| crystal | system | functional | remark | result |
|---|---|---|---|---|
| amorphous gallium-zinc oxide (2:1 Ga:Zn) | O atom (neighbours Zn at 1.88 Å (which has 4 O), Zn at 1.91 Å (4 O), Zn at 1.95 Å (5 O); 2.32 Å from the defect) at an O vacancy (charge 0; the missing O was bonded to 2 Ga and 2 Zn; nearest metals Ga at 1.4 Å, Ga at 1.6 Å, Zn at 2.1 Å, Zn at 2.6 Å and Ga at 3.4 Å), 1 eV broadening applied, energy calibrant: measured ZnO peak | r2SCAN with half a core hole | not checked against measurements; a learned potential made the glass | σ_peak (O K-edge absorption, 1st of 4 peaks) 1.22 Mb; absolute height of the 2nd of 4 peaks in the oxygen K-edge absorption spectrum 0.62 Mb; O K-edge absorption cross section at the 3rd of 4 peaks 0.64 Mb; cross section at the 4th of 4 maxima in the O K-edge XANES 0.56 Mb |
| amorphous indium gallium zinc oxide with an atomic ratio of In:Ga:Zn = 2:3:1 | In atom (bonded to 6 O; 3.64 Å from the defect) at an O vacancy with one H 3.9 Å away (charge -1; as H on metal; the missing O was bonded to 1 In, 2 Ga and 1 Zn; the metals nearest to the vacant site are Zn at 1.5 Å, Ga at 1.8 Å, Ga at 2.1 Å, Zn at 2.6 Å and In at 3.6 Å) | r2SCAN meta-GGA | not checked against measurements; a learned potential made the glass; metals trap two of the electrons, and in HSE06 such forms are almost never as stable as charge +1; without the cell's charged background, about 0.2 eV higher per unit of positive charge; with the core hole its sign may differ | initial-state chemical shift of the In 1s binding energy from its mean in the defect-free film 0.12 eV; initial-state ΔBE(In 1s) vs. the same atom without the defect -0.05 eV |
| abstraction NiCl2(g) + GeH3(g) → NiCl(g) + GeH3Cl(g) | - | transition-state theory with Eckart tunneling on ωB97M-V//ωB97X-D3(BJ) | not checked against measurements; in ωB97M-V at 300 °C it's limited by collisions, so only an upper bound; overstated, as the saddle lies below the reactants | log10 of the reaction efficiency k/k_coll at 100 °C in the high-pressure limit 0.0; log10 of the reaction efficiency k/k_coll at 200 °C in the high-pressure limit 0.0; log10 of the reaction efficiency k/k_coll at 300 °C in the high-pressure limit 0.0; log10 of the reaction efficiency k/k_coll at 400 °C in the high-pressure limit 0.0 |
| hydroxylated m-HfO2(-111), OH_t = 2.3 nm⁻² and OH_br = 2.3 nm⁻² (t = terminal, br = bridging) | reaction O-H* + SiMe3(OMe) → O-SiMe3* + MeOH (first ligand exchange), 1.31 nm² surface cell | ωB97M-V//r2SCAN+rVV10 | r2SCAN+rVV10 missed its lab check on barriers; the barrier may be largely the molecule's release from another site; the path ends above the lowest product, and the step's own rise may be far lower; the saddle covers only part of the step | energetic span δE, max(Ej − Ei) with state j after state i, desorption included 1.39 eV |
| the product complex of the gas-phase ligand exchange TiHF3 + SiH4 → TiH2F2 + SiH3F | singlet | ωB97M-V//ωB97X-D3(BJ) | not checked against measurements | H − H(separated reactants) at 298 K 54.2 kJ mol⁻¹ |
| Cu substituting for Al at the coincidence interface of Al3Sc(111) with Si-terminated 3C-SiC(111) | one solute atom per 1.16 nm², matched at 4:13 surface cells, rotated by 13.9°, SiC strained by 4.1% and 4.1% | RPBE | the same calculation in r2SCAN missed its lab check; an idealized interface, with no sites tried inside the SiC; the conductor would break within itself first; includes a transfer of charge that parted faces wouldn't have | Rice-Wang ΔW_sep per solute, solute retained on the cleaved SiC surface (< 0 embrittling) 1.21 eV |
| the reaction HCOOH* → COOH* + H* on Ir(211) precovered with 1.6 acac per nm² | 1.82 nm² cell, acac: acetylacetonate | RPBE//rev-vdW-DF2 | the layer rearranges into a lower form than its reference; the layer has a lower arrangement that the search missed; counts from the reactant's rearranged layer; the top may be too high, as its layer is in a higher form than the reactant's; the search may have missed a lower arrangement of the layer | transition-state energy relative to the adsorbed reactant 0.28 eV |
| an N vacancy near the interface of Si3N4 on the polar faces of Al0.25Ga0.75N | 1.5 Å into the amorphous Si3N4 from interface 1, the metal face, (0001), of Al0.25Ga0.75N against Si3N4, at a site bonded to 1 Ga + 2 Si | TASK | one site in one model; shallow levels aren't counted; the defect moves or rebonds away from this site | lowest-energy charge state with the Fermi level at the Al0.25Ga0.75N valence band edge 1 e; stable charge state at the CBM of Al0.25Ga0.75N -1 e |
| a single Pd adatom on bare InAs(110) | - | rev-vdW-DF2 | the same calculation in r2SCAN+rVV10 missed its lab check on metal adatoms; the adatom is metastable, as it's lower once it enters or rearranges the surface; it lies within the top layers, so is no ordinary adatom | adatom binding energy relative to the free atom (negative = bound) -3.366 eV |
| bare W(110) slab | surface W atom (bonded to 10 W, and to 2 C and Ru of the adsorbate; level with the adsorbate-free surface's top heavy atom) beside the adsorbed product of the step Ru(dmbd)(CO)3 → Ru(dmbd)(CO)2* + CO* (dmbd = 2,3-dimethylbutadiene), adsorbate coverage of 0.88 per nm² | RPBE ΔSCF on r2SCAN+rVV10 geometries | its lab check passed, but had no case like this; the product may have lower forms | W 4f7/2 core-level binding energy (CLBE, Fermi-level reference, aligned to one measured peak) 31.23 eV; ΔBE(W 4f7/2) vs. the substrate peak -0.16 eV |
| pristine β-Si3N4(0001) | N atom (bonded to 2 C and Ta, and to Si of the surface; N-C 1.49 to 1.50 Å, N-Ta 2.38 Å, N-surface Si 1.85 Å) of intact adsorbed Ta(NMe2)5, adsorbate coverage of 0.67 per nm² | PBEsol ΔSCF on r2SCAN+rVV10 geometries | its lab check passed, but had no case like this; the surface is metastable, as it has a lower form; at best metastable, as a reacted form is lower | N 1s core-level binding energy (CLBE, from the surface's pre-adsorption vacuum level, aligned to one measured peak) 405.04 eV; ΔBE(N 1s) vs. the substrate peak 2.23 eV |
| gaseous Hf(iPr)Cl3 | name: trichloro(isopropyl)hafnium | binary-encounter-Bethe (BEB) theory on G0W0 levels//ωB97X-D3(BJ) | not checked against measurements | electron-impact total ionization cross section (TICS) at 70 eV 23.2 Å²; electron-impact total ionization cross section (TICS) at 100 eV 22.2 Å²; electron-impact total ionization cross section (TICS) at 200 eV 17.3 Å²; electron-impact total ionization cross section (TICS) at 500 eV 9.95 Å²; electron-impact total ionization cross section (TICS) at 1000 eV 5.98 Å² |